DFT results

At the PBEsol level, GaSiGe2C3N in Pm shows a theoretical electronic band gap of 2.05 eV.
At the GAM level, the (10-10) surface of Zr6RuIn in R-3 (11.7 Å film) (remark: doubtful: it includes the strain energy of another functional's geometry) shows a γ_surf of 2.00 J/m².